## rutile MgF2 (space group P42/mnm), W on Mg's site
hybrid DFT (HSE06) results
distance between W and its nearest neighbor F in the +4 charge state: 1.86 Å
displacement of W from the lattice site in charge state +4: 0.53 Å
distance between W and its nearest neighbor F in the +3 charge state: 1.85 Å
displacement of W from the lattice site in charge state +3: 0.00 Å
distance between W and its nearest neighbor F in the +2 charge state: 1.94 Å
displacement of W from the lattice site in charge state +2: 0.00 Å

## CaF2 (space group Fm-3m), W on Ca's site
DD-RSH-CAM results
distance between W and its nearest neighbor F in the +4 charge state: 1.87 Å
displacement of W from the lattice site in charge state +4: 0.01 Å
distance between W and its nearest neighbor F in the +3 charge state: 1.96 Å
displacement of W from the lattice site in charge state +3: 0.02 Å
distance between W and its nearest neighbor F in the +2 charge state: 2.07 Å
displacement of W from the lattice site in charge state +2: 0.00 Å